DFT results

MnFe5B3 (Cmcm) was studied in r2SCAN, where its formation energy equals -0.25 eV per atom. Within r2SCAN+rVV10, Mo₂₅Te₈ (I4/m) (spin-unpolarized) is found to have a formation energy of 0.06 eV per atom. TeSeO₄ (Cc) was studied in r2SCAN+rVV10, where its formation energy equals -0.95 eV per atom. Al₄Si₃ (P4̄m2) was studied in r2SCAN, where its formation energy equals 0.15 eV per atom. Within r2SCAN, MnPdPt (Pnma) is found to have a formation energy of -0.53 eV per atom. CrVO₃ (P1) was studied in r2SCAN+U, where its formation energy equals -2.44 eV per atom. Cu₅MoO₄ (P4/mmm) was studied in r2SCAN, where its formation energy equals -0.69 eV per atom. Within r2SCAN, Mn₃Pd₄In (Pmma) is found to have a formation energy of -0.51 eV per atom. Within r2SCAN, Pd₈Si (Cmmm) is found to have a formation energy of -0.27 eV per atom. NbNi₃Se₅ (P2₁/m) (spin-unpolarized) was studied in r2SCAN+rVV10, where its formation energy equals -0.51 eV per atom. NiHf2N3 (C2/m) was studied in r2SCAN, where its formation energy equals -1.38 eV per atom. Within PBEsol, MoCrC₂ (Pmm2) is found to have a formation energy of -0.10 eV per atom. Within r2SCAN+U+rVV10, CrNbO5 (P21/c) is found to have a formation energy of -2.30 eV per atom. Sc₂MoO₆ (I4̄2m) (spin-unpolarized) was studied in r2SCAN, where its formation energy equals -3.03 eV per atom. In2RuO6 (I-42m) was studied in r2SCAN, where its formation energy equals -1.22 eV per atom. Within r2SCAN, Zr₄TaNbN₆ (R3m) is found to have a formation energy of -1.69 eV per atom. Within r2SCAN, tungsten monoxide (WO) (P3̄m1) is found to have a formation energy of -1.37 eV per atom. Within r2SCAN, Nb₈Tc₂O₂₅ (I4̄) is found to have a formation energy of -2.61 eV per atom. NiGe₃₅Si₄ (I4̄) was studied in r2SCAN, where its formation energy equals 0.04 eV per atom. AlRhS3 (R-3) was studied in r2SCAN+rVV10, where its formation energy equals -0.85 eV per atom. Within r2SCAN+rVV10, GeSi₂Se₆ (C2/c) is found to have a formation energy of -0.43 eV per atom. Within r2SCAN+rVV10, Zn₄SnO₅ (P2₁) is found to have a formation energy of -1.59 eV per atom. NbRuSn (F4̄3m) was studied in r2SCAN, where its formation energy equals -0.19 eV per atom. Within r2SCAN, TaFeB (Pnma) is found to have a formation energy of -0.56 eV per atom.